Calculated properties

At the PBEsol+SOC level, IrCo$_5$ (P-62m) shows a density of states within about 0.2 eV of the Fermi level of 1.112 states/eV per atom, a largest spin moment on one atom of 1.682 μB and a largest orbital moment on one atom, in size of 0.126 μB.

According to DFT-r2SCAN, HfCu$_2$Zn (P4/mmm) (at the lattice parameters of TiCu$_2$Zn) has a density of states within about 0.2 eV of the Fermi level of 0.551 states/eV per atom and a mean Fermi velocity of 6.254 10⁵ m/s.

At the DFT-HSE06 level, NbSe (P4/nmm) shows a density of states within about 0.2 eV of the Fermi level of 0.619 states/eV per atom.

According to DFT-HSE06, Cu3FeS4 (I-42m) has a density of states within about 0.2 eV of the Fermi level of 0.259 states/eV per atom, a spin polarisation near the Fermi level of 97.99 % and a largest spin moment on one atom of 3.525 μB.

According to DFT-PBEsol, CuAgF2 (Pmma) has a density of states within about 0.2 eV of the Fermi level of 0.739 states/eV per atom.

At the DFT (LDA) level, Hf$_3$Sn (Pm-3n) shows a density of states within about 0.2 eV of the Fermi level of 1.177 states/eV per atom.

At the MS2 level, CsCl-type SnTe (at a pressure of 2 GPa) shows a density of states within about 0.2 eV of the Fermi level of 0.684 states/eV per atom and a mean Fermi velocity of 8.306 10⁵ m/s.

According to DFT-HSE06, Ti$_3$C$_2$ (P-3m1) has a density of states within about 0.2 eV of the Fermi level of 0.508 states/eV per atom, a shear modulus (Hill average) of 53.98 GPa, a Young's modulus (Hill average) of 146.5 GPa, an elastic constant C11 of 385.0 GPa, an elastic constant C12 of 127.5 GPa and an elastic constant C13 of 69.90 GPa.

According to MS0, Mg6Rh2Pt (P-3m1) has a density of states within about 0.2 eV of the Fermi level of 0.252 states/eV per atom.

According to DFT-r2SCAN, Cu2CrGeSe4 (I-42m) (+3% biaxial strain in the (001) plane, other dimensions held) has a density of states within about 0.2 eV of the Fermi level of 0.305 states/eV per atom, a spin polarisation near the Fermi level of 97.51 % and a largest spin moment on one atom of 3.786 μB.

According to DFT-r2SCAN, AuAl$_8$ (I4/mmm) has a density of states within about 0.2 eV of the Fermi level of 0.306 states/eV per atom.

According to DFT-HSE06, ZrTiSi3 (Cmmm) has a density of states within about 0.2 eV of the Fermi level of 0.378 states/eV per atom.

At the DFT-r2SCAN level, TaVNi$_8$ (Pmmm) shows a density of states within about 0.2 eV of the Fermi level of 1.387 states/eV per atom.

At the WC level, LaPdCuZn (R3m) (under biaxial strain of -1.5% in the (0001) plane, other dimensions fixed) shows a density of states within about 0.2 eV of the Fermi level of 0.609 states/eV per atom and a mean Fermi velocity of 4.903 10⁵ m/s.

According to DFT (LDA), Au$_4$In (Imma) (at the lattice parameters of Pt$_4$In) (remark: doubtful) has a density of states within about 0.2 eV of the Fermi level of 0.302 states/eV per atom.

According to WC, CaRu$_2$BPb$_2$ (P4/mmm) has a density of states within about 0.2 eV of the Fermi level of 0.355 states/eV per atom.